Calculated properties

Zr2MoAg (space group #123) was studied in r2SCAN, where its N(E) within ~0.2 eV of E_F equals 0.817 states/eV per atom and its Fermi-surface average of v_F equals 3.968 10⁵ m/s.
CaNb2In4 (space group #139) was studied in HISS, where its N(E) within ~0.2 eV of E_F equals 0.295 states/eV per atom, its Voigt–Reuss–Hill shear modulus equals 60.77 GPa, its Hill-averaged Young's modulus equals 151.1 GPa, its elastic stiffness coefficient c11 equals 148.7 GPa, its elastic stiffness coefficient c12 equals 86.67 GPa and its elastic stiffness coefficient c13 equals 49.01 GPa.
AuAgCo2In2 (space group P3m1) was studied in PBEsol, where its N(E) within ~0.2 eV of E_F equals 0.802 states/eV per atom, its spin polarisation near the Fermi level equals -40.37 % and its largest on-site spin moment equals 0.977 μB.
Pt (space group #166) was studied in MS-B86bl, where its N(E) within ~0.2 eV of E_F equals 1.742 states/eV per atom and its Fermi-surface average of v_F equals 3.708 10⁵ m/s.
Within LDA, Cr3Mo3Ge2 (space group R32) is found to have a N(E) within ~0.2 eV of E_F of 0.681 states/eV per atom.
Ni3InSn3 (space group Cm) (on the lattice of Ni3PdSn3) was studied in optPBE-vdW, where its N(E) within ~0.2 eV of E_F equals 0.422 states/eV per atom.
Within HISS, ScRhGe (space group #189) (+1.6% uniaxial strain along [11-20]) is found to have a N(E) within ~0.2 eV of E_F of 0.219 states/eV per atom, an energy difference ΔE with respect to the unstrained lattice of 3.040 meV/atom and a uniaxial stress (+ tensile, − compressive) of 3.683 GPa.
Pd2NiSn4 (space group #166) was studied in HSE06, where its N(E) within ~0.2 eV of E_F equals 0.289 states/eV per atom.
In2Ga3N2Sb3 (space group #160) was studied in r2SCAN, where its N(E) within ~0.2 eV of E_F equals 0.179 states/eV per atom.
NbWGe2Si2 (space group #12) (at 2.5 GPa) was studied in AM05, where its N(E) within ~0.2 eV of E_F equals 0.258 states/eV per atom.
Sr2RuCuZn6 (space group C2/m) was studied in PBEsol, where its N(E) within ~0.2 eV of E_F equals 0.489 states/eV per atom, its Voigt–Reuss–Hill shear modulus equals 23.59 GPa, its Hill-averaged Young's modulus equals 63.08 GPa, its ν_VRH equals 0.337, its polycrystalline longitudinal sound velocity equals 3.982 km s⁻¹ and its shear sound speed (polycrystalline) equals 1.974 km s⁻¹.
LaNi (space group #63) (-1% biaxial strain in the (001) plane) was studied in r2SCAN, where its N(E) within ~0.2 eV of E_F equals 0.809 states/eV per atom, its Fermi-surface average of v_F equals 4.087 10⁵ m/s, its energy difference ΔE with respect to the unstrained lattice equals 0.701 meV/atom and its mean biaxial stress (tension positive) equals -0.512 GPa.